DFT results

| compound | space group | case | measured | method | remark | electron affinity χ [eV] |
|---|---|---|---|---|---|---|
| rutile GeO₂ (1 0 0) | P4₂/mnm, #136 | 8.9 Å slab | - | DFT (PBE) | - | 6.55 |
| rhombohedral BiI3 | R-3 | sheet, 4 layers | - | r2SCAN+rVV10 | - | 3.92 |
| Cs₂PdI₆ (1 0 0) | I4/mmm, #139 | 13.8 Å slab | - | DFT (PBEsol) | - | 5.26 |
| Al₃As₂Bi (1 0 0) | I4̄m2, #119 | 8.3 Å slab | - | RPBE | - | 3.87 |
| cubic Ag₂O (1 1 1) | - | 10.9 Å slab | - | PBE+D4 | - | 4.66 |
| InGa₂AlS₆ | Cm, #8 | two-dimensional structure, 1-layer | - | revPBE+D3(BJ) | doubtful | 4.98 |
| CaMoO₄ (0 0 1) | I4₁/a, #88 | 5.5 Å slab | - | DFT-LDA | - | 3.93 |
| AsSbSTe2 | - | sheet, under +1.5% of biaxial strain in its plane | - | DFT (PBEsol) | doubtful | 5.06 |
| Sb2S3 | C2/m | sheet, 2 layers | - | HSE06@PBE | - | 4.58 |
| In3PSb2 | P3m1 | (11-20) surface, 4.5 Å film | - | DFT (PBE) | - | 3.44 |
| CdGeAs₂ | - | (110)-oriented slab, film thickness ~8 Å, plane indexed on the ordered lattice, P replacing the outermost As atoms | - | DFT (PBEsol) | - | 4.49 |
| InAs | - | (110) film, about 9 Å thick, with P for the outermost As | - | RPBE+D3(BJ) | - | 4.17 |
| beta-Ga₂O₃ (0 0 1) | C2/m, #12 | 22.6 Å slab | Ga2O3 (C2/m): electron affinity 4 eV (approximate) | r2SCAN meta-GGA | - | 5.32 |
| K₂CdSiSe₄ (1 0 0) | I4̄, #82 | 7.5 Å slab | - | DFT-LDA | - | 3.87 |
| Ge₂SSe | - | two-dimensional structure | - | DFT-LDA | - | 3.60 |
| AlInO₃ (112̄0) | R3c, #161 | 5.2 Å slab | - | DFT-LDA | - | 5.24 |